Computed values

Within HSE06//r²SCAN+rVV10, the removal of one surface atom as H2O(g) on rearranged form of amorphous InGaZnO4 with OH, after adsorbing 3.4 HF per nm² (1.16 nm² cell) (remark: not checked against measurements; a rebuilt layer, which a real surface needn't reach; an upper bound; one patch of a glass that a learned potential made) is found to have an E<sub>removal</sub> (easiest site found, any ligands from the surface) of 1.07 eV. Within r²SCAN+rVV10, the removal of one surface atom as NH3(g) on pristine AlN(10-10) after adsorption of 3.2 HF/nm² (lateral cell area of 0.93 nm²) (remark: not checked against measurements; an upper bound) is found to have an E<sub>removal</sub> (easiest site found, any ligands from the surface) of 6.42 eV. Within rev-vdW-DF2//r²SCAN+rVV10, the removal of one surface atom as AlH(g) on H-covered Al(110) at a coverage of 13.3 H atoms/nm², starting from the clean surface (lateral cell area of 0.90 nm²) (remark: not checked against measurements; a rebuilt layer, which a real surface needn't reach; an upper bound) is found to have an E<sub>removal</sub> (easiest site found, any ligands from the surface) of 2.88 eV. The removal of one surface atom as SiF4(g) on OH-terminated amorphous SiO<sub>2</sub> (restructured, HF uptake of 2.8 molecules nm⁻²) (lateral cell area of 1.45 nm²) was studied in RPBE//r²SCAN+rVV10 (remark: not checked against measurements; a rebuilt layer, which a real surface needn't reach; an upper bound; one patch of a glass that a learned potential made), where its E<sub>removal</sub> (easiest site found, any ligands from the surface) equals 8.96 eV. The removal of one surface atom as PtBr2(g) on Br-covered Pt(111) at a coverage of 7.5 Br atoms/nm², starting from the clean surface (lateral cell area of 0.80 nm²) was studied in rev-vdW-DF2//r²SCAN+rVV10 (remark: not checked against measurements; a rebuilt layer, which a real surface needn't reach; an upper bound), where its E<sub>removal</sub> (easiest site found, any ligands from the surface) equals 3.34 eV. The removal of one surface atom as SiCl4(g) on H-terminated Si(111) surface, one H atop each top Si atom, after Cl substitution of 5.2 H nm⁻² (lateral cell area of 1.15 nm²) was studied in rev-vdW-DF2//r²SCAN+rVV10 (remark: not checked against measurements; an upper bound), where its E<sub>removal</sub> (easiest site found, any ligands from the surface) equals 6.37 eV. The removal of one surface atom as H2O(g) on hydroxylated hexagonal La<sub>2</sub>O<sub>3</sub>(0001) (rearranged, surface OH) with 5.0 HCl/nm² adsorbed (lateral cell area of 1.20 nm²) was studied in rev-vdW-DF2//r²SCAN+rVV10 (remark: not checked against measurements; a rebuilt layer, which a real surface needn't reach; an upper bound), where its E<sub>removal</sub> (easiest site found, any ligands from the surface) equals 1.10 eV. The removal of one surface atom as Ir(g) on H-covered Ir(100) at a coverage of 3.4 H atoms/nm², starting from the clean surface (lateral cell area of 1.18 nm²) was studied in RPBE//r²SCAN+rVV10 (remark: not checked against measurements; an upper bound), where its E<sub>removal</sub> (easiest site found, any ligands from the surface) equals 7.54 eV. Within rev-vdW-DF2//r²SCAN+rVV10, the removal of one surface atom as TiF(g) on initially bare TiN(100) with 5.6 N per nm² removed and 3 F put in place of each (lateral cell area of 0.71 nm²) (remark: not checked against measurements; a rebuilt layer, which a real surface needn't reach; an upper bound) is found to have an E<sub>removal</sub> (easiest site found, any ligands from the surface) of 5.37 eV. The removal of one surface atom as InCl3(g) on initially clean bixbyite In<sub>2</sub>O<sub>3</sub>(111) after adsorption of 6.8 HCl/nm² (lateral cell area of 1.78 nm²) was studied in r²SCAN+rVV10 (remark: not checked against measurements; a rebuilt layer, which a real surface needn't reach; an upper bound), where its E<sub>removal</sub> (easiest site found, any ligands from the surface) equals 2.19 eV. The removal of one surface atom as GeH(g) on Si0.5Ge0.5(100)-(2×1), with one H on each dimer atom, after adsorbing 19.6 O per nm² (1.23 nm² cell) was studied in RPBE//r²SCAN+rVV10 (remark: not checked against measurements; a rebuilt layer, which a real surface needn't reach; an upper bound; one random arrangement of the alloy), where its E<sub>removal</sub> (easiest site found, any ligands from the surface) equals 1.48 eV. Within HSE06//r²SCAN+rVV10, the removal of one surface atom as H2O(g) on initially clean m-HfO<sub>2</sub>(-111) with an adsorbed HCl density of 6.9 × 10¹⁴ cm⁻² (lateral cell area of 1.31 nm²) (remark: not checked against measurements; a rebuilt layer, which a real surface needn't reach; an upper bound) is found to have an E<sub>removal</sub> (easiest site found, any ligands from the surface) of 1.12 eV.